Simulation summary

## RbBe2F5 (C2, #5)
r2SCAN results
powder d_eff: 0.07 pm/V
maximum SHG coefficient d for parallel pump and harmonic polarizations: 0.11 pm/V
Miller's rule coefficient Δ: 0.116 pm/V

## NaH2PO4·2H2O (P212121, #19)
r2SCAN results
powder d_eff: 0.16 pm/V
maximum SHG coefficient d for parallel pump and harmonic polarizations: 0.21 pm/V
Miller's rule coefficient Δ: 0.099 pm/V

## BaB12H12 (P31c)
r2SCAN results
powder d_eff: 2.28 pm/V
maximum SHG coefficient d for parallel pump and harmonic polarizations: 4.21 pm/V
Miller's rule coefficient Δ: 0.378 pm/V

## TlIO3 (R3m)
r2SCAN results
powder d_eff: 6.03 pm/V
maximum SHG coefficient d for parallel pump and harmonic polarizations: 7.88 pm/V
Miller's rule coefficient Δ: 0.172 pm/V